| formula | case | functional | remark | result |
|---|---|---|---|---|
| hydrogenated amorphous silicon carbon nitride (SiCN:H) with 39 at.% H (model composition Si₃₆N₂₂C₂₈H₅₄) | reaction Si-CH3 + H2 → Si-H + CH4 of one molecule with one Si-CH3 bond, 3 typical bonds, averaged | r2SCAN on r2SCAN+rVV10 geometries | the same calculation in r2SCAN+rVV10 missed its lab check on reaction energies; the glass is a bond-switching model | reaction energy (from the free gas and the empty glass, with the by-product removed to the gas, negative if favourable) -0.38 eV |
| N(CH₃)₂ transfer from adsorbed AlH₂(N(CH₃)₂) to the W(110) surface (leaving adsorbed AlH₂) | - | RPBE//rev-vdW-DF2 | this method puts whole depositions too far uphill | reaction energy (each species adsorbed separately) -0.03 eV |
| elementary step CH₃NCCH₂* → CH₃N* + CH₂C* on NiAl(110) with mixed Al/Ni termination | - | RPBE//rev-vdW-DF2 | not checked against measurements | reaction energy (each species adsorbed separately) -0.03 eV |
| loss of one Cl atom from adsorbed Ta(CH₃)₂Cl to the surface, forming Ta(CH₃)₂* and Cl*, on Si-terminated TaSi₂(101̄2) | - | RPBE//rev-vdW-DF2 | this method puts whole depositions too far uphill; the surface itself rearranges | reaction energy (each species adsorbed separately) 0.13 eV |
| loss of one H atom from adsorbed CH₃CCHCCH₃ to the surface, forming CH₃CCHCCH₂* and H*, on Al-terminated RuAl(100) | - | optB88-vdW//rev-vdW-DF2 | not checked against measurements | reaction energy (each species adsorbed separately) 0.26 eV |
| reaction TiCp(NH)Cl* → TiCpCl* + NH* on N/Ti-terminated TiN(100) | - | rev-vdW-DF2 | this method puts whole depositions too far uphill | reaction energy (each species adsorbed separately) 1.87 eV |
| reaction Mo((CH3)3CN)* + O* → Mo(CH3C(CH2)(CH3)N)* + OH* on Mo(321) | - | r2SCAN+rVV10//rev-vdW-DF2 | this method puts whole depositions too far uphill | reaction energy (each species adsorbed separately) 0.32 eV |
| amorphous SiO₂ surface with a Si-CH₃ density of 4.1 nm⁻² | reaction aniline → NHPh* + H* (by N-H scission, opening one of the surface's Si-O bonds), A = 1.45 nm² per cell | HSE06-D3(BJ)//r2SCAN+rVV10 | not checked against measurements; may include the release of crowding strain; one patch of a glass that a learned potential made; the slab may have a lower form | reaction energy (from the separated reactants to the adsorbed products) -0.54 eV |
| reaction Ir(C2H4)2(Cp)* + H* → Ir(C2H4)2* + CpH* on Ir(211) | - | optB88-vdW//rev-vdW-DF2 | this method puts whole depositions too far uphill | reaction energy (each species adsorbed separately) -1.81 eV |
| CN* → C* + N* on Ru(101̄5) | - | r2SCAN+rVV10//rev-vdW-DF2 | not checked against measurements | reaction energy (each species adsorbed separately) -0.12 eV |
| non-crystalline Si₂N₂O | reaction Si-N + H2O → Si-OH + H-N of one molecule with one Si-N bond, for one 1.79 Å Si–N bond chosen for its low-energy transition state, attacked Si coordinated by 4 N, leaving N by 3 Si, Si–N–Si angles 93° and 156° to that bond | r2SCAN+rVV10 | this method missed its lab check on reaction energies; a learned potential made the glass | reaction energy (from the free gas and the empty glass, negative if favourable) -1.20 eV |
| amorphous MoO3 with 4.1 OH per nm² (a model of molybdenum's native oxide) | reaction O-H* + MoO2Cl2 → O-MoO2Cl* + HCl at a full inhibitor layer of (dimethylamino)trimethylsilane (bound by SiMe3(NMe2) + H* → SiC3H9* + C2H7N; 2.7 per nm²), 1.46 nm² cell | rev-vdW-DF2//r2SCAN+rVV10 | not checked against measurements; a surface atom is drawn up, over an unknown barrier; one patch of a glass that a learned potential made | reaction energy (from the separated reactants to the separated products) 0.25 eV |
| ring-opening step cyclo[C(O)CCCHCHCHCHCH]* -> CCCHCHCHCHCHCO* on the Cu(111) surface | - | rev-vdW-DF2 | not checked against measurements | reaction energy (each species adsorbed separately) 0.29 eV |
| (2×1)-reconstructed Si(100) carrying one H on every dimer atom | etch step F2(g) → F (on a further Si and a further Si) + F (on its neighbour Si), with the surface's Si-Si parted (the first reaction of F2 near the Si-Si back bond of (*Si)2(*SiH)SiF), surface area of 1.18 nm² per cell | RPBE//r2SCAN+rVV10 | not checked against measurements | reaction energy (from the separated reactants to the product) -4.71 eV |
| loss of one H atom from adsorbed CHCHC to the surface, forming CHCC* and H*, on Al-terminated Al₃Ti(110) | - | RPBE//rev-vdW-DF2 | not checked against measurements | reaction energy (each species adsorbed separately) 0.27 eV |
| bare (101̄0)-oriented AlN substrate | etch step HCl(g) → Cl (on 1 Al) + H (on 1 N) (HCl splitting its H-Cl bond, starting over Al and N), simulation cell of 0.93 nm² | rev-vdW-DF2//r2SCAN+rVV10 | not checked against measurements | reaction energy (from the separated reactants to the product) -3.07 eV; energy of the same dissociation (from the separated reactants to its lowest product found, which may be bonded otherwise than in the equation) -3.26 eV |
| clean Pt(111) | reaction Ru(chd)(CO)3 → C9H7O3Ru* + H* (by C-H scission; Ru(chd)(CO)3 = tricarbonyl(1,3-cyclohexadiene)ruthenium), A = 1.07 nm² per cell | r2SCAN+rVV10 | not checked against measurements; its electronic state is in doubt; other bonds change too | reaction energy (from the separated reactants to the adsorbed products, with the surface annealed) -3.61 eV |
| RhCl(CO)₂* + AlCl₂* -> Rh(CO)₂* + AlCl₃* on Al/Rh-terminated RhAl (110) | - | r2SCAN+rVV10//rev-vdW-DF2 | this method puts whole depositions too far uphill | reaction energy (each species adsorbed separately) -0.60 eV |
| elementary step SiF₂N(CH₃)₂* + * → SiFN(CH₃)₂* + F* on C54-TiSi₂(111) with Si termination | - | rev-vdW-DF2 | not checked against measurements | reaction energy (each species adsorbed separately) 0.81 eV |
| the reaction CH3CHC* → CH2CHC* + H* on Si-terminated hexagonal MoSi2(10-11) | - | optB88-vdW//rev-vdW-DF2 | not checked against measurements | reaction energy (each species adsorbed separately) 0.14 eV |
| amorphous TiO₂ with 4.1×10¹⁴ OH/cm² | reaction [C2H5O]* + Hf(NMe2)4 → NMe2* + [C2H5O]Hf(NMe2)3 (Hf(NMe2)4 = tetrakis(dimethylamido)hafnium) at a full inhibitor layer of ethanol (bound by EtOH + OH* → C2H5O* + H2O; 4.1 per nm²), less one molecule per cell,, A = 1.46 nm² per cell | optB88-vdW//r2SCAN+rVV10 | not checked against measurements; one patch of a glass that a learned potential made | reaction energy (from the separated reactants to the separated products) 0.02 eV |
| reaction RhCl* + H* → Rh* + HCl* on Si-terminated MnP-type RhSi(011) (axes b < a < c) | - | rev-vdW-DF2 | this method puts whole depositions too far uphill | reaction energy (each species adsorbed separately) 1.36 eV |
| dissociation step SiH₂SiH₂(a) → 2 SiH₂(a) on IrSi(011) with an outermost Si layer (cell edges b < a < c) | - | rev-vdW-DF2 | not checked against measurements; an adsorbate has partly split; a pose with a barely broken bond is lower | reaction energy (each species adsorbed separately) -0.88 eV |
| bare IrO2(110) | etch step HCl(g) → Cl (on 1 Ir) + H (on 1 O) (HCl splitting its H-Cl bond, starting over Ir and O), 1.20 nm² cell | r2SCAN+rVV10 | not checked against measurements | reaction energy (from the separated reactants to the product) -3.00 eV |
| breakup of surface-bound TaNCl into surface-bound TaCl and N fragments on (101̄1)-oriented, N-terminated epsilon-phase TaN | - | RPBE//rev-vdW-DF2 | this method puts whole depositions too far uphill | reaction energy (each species adsorbed separately) 0.86 eV |
| reaction Al(C2H5)(hfac)* → Al(C2H5)* + hfac* on Al-terminated θ-CuAl2(001) | hfac: hexafluoroacetylacetonate | rev-vdW-DF2 | this method puts whole depositions too far uphill; the surface itself rearranges | reaction energy (each species adsorbed separately) 0.39 eV |
| amorphous Si3N4 with 4.3 NH2 and 4.3 NH per nm² | reaction N-H* + Hf(NMe2)4 → N-Hf(NMe2)3* + HNMe2 (first ligand exchange), A = 1.16 nm² per surface cell | RPBE//r2SCAN+rVV10 | not checked against measurements; one patch of a glass that a learned potential made | reaction energy (from the separated reactants to the separated products, at the best site found) 0.88 eV |
| H-covered Si(110) | reaction H* + H* → H2(g) (recombinative desorption) at two bonded surface atoms (Si-H and Ge-H), A = 1.25 nm² per surface cell | r2SCAN+rVV10 | not checked against measurements; other bonds change too; the surface rearranged as it relaxed | reaction energy (to the separated products) 1.85 eV; reaction energy (to the adsorbed products, before desorption) 1.80 eV; desorption energy of the gaseous product 0.05 eV |
| NiO (100) surface, no adsorbates | etch step *Ni + *OH + HCl(g) → *Ni-Cl + H2O(g) (HCl turning OH into H2O; once the site has reacted with 1 HCl), surface area of 1.38 nm² per cell | RPBE//r2SCAN+rVV10 | not checked against measurements; no Hubbard U; other bonds change too | reaction energy (from the separated reactants to the separated products, at the best site found) -0.39 eV |
| the reaction Rh(CH2CHCH2)2(CH2CHCH)* → Rh(CH2CHCH2)2* + CH2CHCH* on Rh(111) | - | r2SCAN+rVV10//rev-vdW-DF2 | this method puts whole depositions too far uphill; the slab's lower magnetic state isn't used | reaction energy (each species adsorbed separately) -0.18 eV |
| the reaction SiF2I* → SiF2* + I* on Si-terminated NbSi2(10-12) | - | optB88-vdW//rev-vdW-DF2 | not checked against measurements | reaction energy (each species adsorbed separately) -0.33 eV |
| bond-breaking step that turns adsorbed CH₃CCHCCH₂ into adsorbed CH₂CCHCCH₂ plus hydrogen adatom on Al/Sc-terminated Al₃Sc(111) | - | optB88-vdW//rev-vdW-DF2 | not checked against measurements | reaction energy (each species adsorbed separately) 0.24 eV |